Compound & Symmetry & Case & Method & Calculated energy gap [eV] & experiment \\
\hline
Pd(IO3)2 & Pbca & on the r2SCAN+rVV10 structure & GLLB-SC & 2.37 & - \\
Cs$_2$HgSn$_3$S$_8$ & P2$_1$2$_1$2$_1$, No. 19 & geometry: r2SCAN-rVV10 & G0W0@r²SCAN, plus r²SCAN's shift by spin-orbit coupling & 3.08 & band gap 2.72 eV (orthorhombic) \\
brucite Mg(OH)$_2$ & P$\bar{3}$m1, No. 164 & - & revTPSS & 4.52 & - \\
YCd4O(BO3)3 & Cm & on the r2SCAN structure & r²SCAN0 & 4.84 & - \\